DFT results

We ran PBE0 on InAl<sub>5</sub>P<sub>6</sub> (No. 156) and found that its calculated E<sub>g</sub>^dir is 3.557 eV.
When SrTiO3 (R3m) is calculated with MACE-MPA-0+D3(BJ) (machine-learned potential), the compression modulus is 142 GPa. Experiment gives SrTiO3 (Pm-3m) a bulk modulus of 179 GPa.
When GeSi2 (P-3m1) (+3.6% biaxial strain in the (0001) plane) is calculated with DFT (PBEsol), the strain component in the direction normal to (0001) is -1.364 %.
When BaZrPb<sub>2</sub>O<sub>7</sub> (No. 74) is calculated with DFT (PBEsol), the electron effective mass is 0.26 m_0.
When LuCuO2 (R-3m) (at 1.5 GPa) is calculated with r2SCAN meta-GGA, the mean atomic volume is 14.4 Å3/atom.
When SnGeSe<sub>2</sub> (No. 26) (+2% uniaxial strain along [100], other dimensions held) is calculated with DFT-LDA, the electron effective mass is 0.34 m_0.
When Ba<sub>2</sub>HfMnO<sub>6</sub> (No. 123) is calculated with SevenNet-l3i5 (machine-learned potential) (remark: not the ground state), the lowest ω<sub>opt</sub>(Γ) (< 0 if imaginary) is -166.7 cm-1.
When Nb<sub>3</sub>AsP<sub>2</sub> (No. 8) (Cm order with 50% unlike pairs) is calculated with DFT (PBEsol), the unit-cell edge length a is 11.88 Å, the b-axis length is 3.356 Å, the c-axis length is 10.08 Å, the theoretical density is 7.162 g/cc, the average nearest-neighbor distance ⟨d<sub>NN</sub>⟩ is 2.532 Å and the angle between the a and c axes of the conventional cell is 106.4 deg.
When L12 Pt<sub>3</sub>Ga (No. 221) is calculated with DFT (PBEsol), the density of states within about 0.2 eV of the Fermi energy is 0.668 states/eV per atom and the average electron speed at the Fermi level is 3.414 10⁵ m/s.
When Ga<sub>5</sub>P<sub>4</sub>As (No. 160) (+1.6% uniaxial strain along [1-100]) is calculated with PBE0, the calculated energy gap is 2.60 eV. When unstrained GaP0.8As0.2 (alloy, F-43m) is measured, the band gap is 2.06 eV (polycrystal, indirect, photovoltaic and luminescence).
When HfSnS<sub>4</sub> (No. 164) (-0.8% uniaxial strain along [11-20]) is calculated with HSE06@PBE, the calculated E<sub>g</sub>^dir is 2.565 eV.
We ran revTPSS on AuBi (No. 156) and found that its density of states within about 0.4 eV of the Fermi energy is 0.468 states/eV per atom.
When Al4SbPAs2 (Pm) is calculated with DFT (PBEsol) (remark: doubtful), the static k value is 12.0.
When Mo<sub>3</sub>Ru<sub>6</sub>Co (No. 156) (-2.25% biaxial strain in the (0001) plane) is calculated with DFT (PBEsol), the density of states within about 0.2 eV of the Fermi energy is 0.988 states/eV per atom, the electron spin polarization in an energy window around E<sub>F</sub> is 1.94 %, the largest atomic spin magnetic moment is 1.256 μB, the energy relative to the unstrained structure is 27.69 meV/atom and the mean biaxial stress (tension positive) is -15.08 GPa.
We ran PET-MAD-S 1.6 (machine-learned potential) on Ge<sub>7</sub>Si<sub>3</sub> (No. 160) and found that its lowest ω<sub>opt</sub>(Γ) (< 0 if imaginary) is 46.76 cm-1.
When IrCo<sub>3</sub>Si<sub>4</sub> (No. 146) is calculated with r2SCAN meta-GGA, the compression modulus is 249 GPa.